Simulation summary

Calculations on Li substituting for Al in A15 Nb3Al [Pm-3n] (6.25% Li) with DFT (r2SCAN) yield a cell parameter a of 5.183 Å, a doped-site bond distance d_avg, averaged over the 12 nearest neighbours of 2.938 Å and a relative change in volume per atom of -0.073 %.
Calculations on In5GaAl3As9 [P1] (middle pair) with hybrid DFT (HSE06) yield a cell parameter a of 9.354 Å, a b of 11.06 Å, a lattice constant c of 11.07 Å and a d_min(Ga–Ga) of 5.860 Å.